Calculated properties

compound & space group & system & theory & work function [eV] & experiment \\
\hline
La$_{12}$Ni$_6$Pb & Im$\bar{3}$ & (411)-oriented surface, spin-restricted & r²SCAN & 2.71 & - \\
BaNi$_2$P$_2$ & I4/mmm & (102)-oriented surface, spin-restricted & r²SCAN & 3.75 & - \\
Cr$_8$Rh & I4/mmm & (001)-oriented surface & r²SCAN & 3.94 & - \\
Mg$_2$Pt$_2$Ga & C2/c & (010)-oriented surface & r²SCAN & 4.13 & - \\
SrOsO$_3$ & Pnma & (100)-oriented surface & r²SCAN & 4.73 & - \\
Sc$_2$GeS & I4$_1$/amd & (001)-oriented surface & r²SCAN & 4.15 & - \\
GdSn & Cmcm & (010)-oriented surface & r²SCAN & 2.75 & - \\
V3C & Cmcm & (021) surface & r²SCAN & 4.34 & - \\
ZrPd$_2$ & I4/mmm & (110)-oriented surface & r²SCAN+rVV10 & 4.16 & - \\
Dy$_6$IrSe$_5$ & C2/m & (11$\bar{1}$)-oriented surface & r²SCAN & 2.85 & - \\
Mn$_2$FeAl$_3$ & P4/mmm & (102)-oriented surface & r²SCAN & 4.41 & - \\
TcNi$_2$ & Immm & (013)-oriented surface, spin-restricted & r²SCAN & 5.11 & - \\
L12 TiAl3 & Pm-3m & (221) surface & r²SCAN & 4.25 & - \\
MnFeAl & P63/mmc & (10-12) surface & r²SCAN & 4.28 & - \\
Ru$_3$Si$_7$ & Im$\bar{3}$m & (321)-oriented surface & PBEsol & 4.64 & - \\
9R Li & R$\bar{3}$m & (01$\bar{1}$2)-oriented surface & r²SCAN+rVV10 & 3.11 & Li (bcc, Im-3m): work function 2.9 eV (polycrystal, field emission) \\
KAuSn & Pnma & (112)-oriented surface & r²SCAN & 3.01 & - \\
KGa$_3$ & I$\bar{4}$m2 & (100)-oriented surface & r²SCAN & 3.25 & - \\
Sr4Fe3O10 & I4/mmm & (001) surface & r²SCAN & 2.81 & - \\
Hf$_4$NbGe$_4$ & Pnma & (010)-oriented surface & r²SCAN & 4.89 & - \\
Nb2Se & C2/m & (001) surface & r²SCAN & 3.60 & - \\
IrGeAs & P21/c & (10-1) surface & r²SCAN & 4.91 & - \\
Cu$_3$TeS$_2$ & C2/m & (001)-oriented surface & r²SCAN & 5.67 & - \\
Sr3Ga8 & Immm & (110) surface & r²SCAN & 3.45 & - \\
AlSb & P6$_3$/mmc & (10$\bar{1}$1)-oriented surface & r²SCAN+rVV10 & 4.85 & AlSb (zincblende, F-43m): work function 4.86 eV \\
SrRhBi2 & Immm & (101) surface & r²SCAN+rVV10 & 3.08 & - \\
Ru2Si & Pnma & (210) surface & LDA & 5.14 & - \\
In5Bi3 & I4/mcm & (310) surface & r²SCAN+rVV10 & 4.16 & - \\
Ba2Ag3InSn4 & P-4m2 & (112) surface & r²SCAN & 3.90 & - \\
Ti$_7$Al$_6$ & R$\bar{3}$m & (01$\bar{1}$2)-oriented surface & r²SCAN & 4.02 & - \\
TiAsTe & Immm & (010)-oriented surface & r²SCAN+D4 & 4.96 & - \\
Yb$_3$Sn$_5$ & Cmcm & (110)-oriented surface & r²SCAN & 4.33 & - \\